With DFT (r2SCAN), we obtain for SrFe2O5 in Pbam a maximum on-site magnetic moment of 2.97 Bohr magnetons, a magnetisation μ0M of 0.00 T and an E(lowest non-FM order) − E(FM) of -103 meV per magnetic atom.
Calculations on As4Fe3Na2 in Ibam, #72 with DFT (r2SCAN) (remark: the magnetic order is undecided) yield a maximum on-site magnetic moment of 2.89 Bohr magnetons, a magnetisation μ0M of 0.23 T, a spin polarization ratio at the Fermi energy (absolute value) of 41 % and an E(lowest non-FM order) − E(FM) of -133 meV per magnetic atom.
Calculations on Sr3Co3Te2O12 in R3 with r²SCAN+U yield a maximum on-site magnetic moment of 2.66 Bohr magnetons, a magnetisation μ0M of 0.00 T and an E(lowest non-FM order) − E(FM) of -9 meV per magnetic atom.
Calculations on Mn3O6Os in R3, #146 with r²SCAN+U yield a maximum on-site magnetic moment of 4.01 Bohr magnetons, a magnetisation μ0M of 1.17 T, a spin polarization ratio at the Fermi energy (absolute value) of 100 % and an E(lowest non-FM order) − E(FM) of 31 meV per magnetic atom.
Calculations on BaFe2LaO6 in P4/mmm, #123 with DFT (r2SCAN) yield a maximum on-site magnetic moment of 3.47 Bohr magnetons, a magnetisation μ0M of 0.00 T, a spin polarization ratio at the Fermi energy (absolute value) of 0.0 % and an E(lowest non-FM order) − E(FM) of -34 meV per magnetic atom.
Calculations on CrHLi2O2 in Immm, #71 with DFT (r2SCAN) yield a maximum on-site magnetic moment of 2.25 Bohr magnetons, a magnetisation μ0M of 0.00 T and an E(lowest non-FM order) − E(FM) of -51 meV per magnetic atom.
Calculations on Fe2Li2OSe3 in Pc, #7 with DFT (r2SCAN) yield a maximum on-site magnetic moment of 3.28 Bohr magnetons, a magnetisation μ0M of 0.00 T and an E(lowest non-FM order) − E(FM) of -423 meV per magnetic atom.
Calculations on Cr3O6Rb2 in P-31m, #162 with PBE+U (remark: the magnetic order is undecided) yield a maximum on-site magnetic moment of 2.38 Bohr magnetons, a magnetisation μ0M of 0.60 T, a spin polarization ratio at the Fermi energy (absolute value) of 100 % and an E(lowest non-FM order) − E(FM) of 0.0 meV per magnetic atom.
With DFT (r2SCAN), we obtain for Li4LaNi2N3 in R-3m a maximum on-site magnetic moment of 0.69 Bohr magnetons, a magnetisation μ0M of 0.00 T and an E(lowest non-FM order) − E(FM) of -11 meV per magnetic atom.
With DFT-PBE, we obtain for Ce2NSc2Si2 in I4/mmm, #139 a maximum on-site magnetic moment of 0.84 Bohr magnetons, a magnetisation μ0M of 0.22 T, a spin polarization ratio at the Fermi energy (absolute value) of 85 % and an E(lowest non-FM order) − E(FM) of 3 meV per magnetic atom.
Calculations on Cl6CrCs2Sn in Fm-3m, #225 with DFT-PBE yield a maximum on-site magnetic moment of 3.41 Bohr magnetons, a magnetisation μ0M of 0.15 T, a spin polarization ratio at the Fermi energy (absolute value) of 100 % and an E(lowest non-FM order) − E(FM) of 8 meV per magnetic atom.
With hybrid DFT (HSE06), we obtain for VTcF6 in R-3 a maximum on-site magnetic moment of 2.20 Bohr magnetons and a magnetisation μ0M of 0.00 T.